* transition state for HN(CH₃)₂ + cyclo[CH₂SiH₂CH₂SiH₂] → CH₃N(CH₃)SiH₂CH₂SiH₂CH₃ in the gas phase, singlet path; second reactant: a molecular model of a carbosilane ring of two Si; surface modeled: a low-k organosilicate: ωB97X-D3(BJ) bond-forming Si···N distance 1.89 Å, Mayer bond order of the forming Si-N bond 0.69
* SiH3OH adsorbed on Si-terminated Mo5Si3(110): rev-vdW-DF2 (remark: this method missed its lab check) binding energy to the surface (negative if bound) -1.36 eV, energy of formation from H₂O(g), SiH₄(g) and H₂(g) -2.00 eV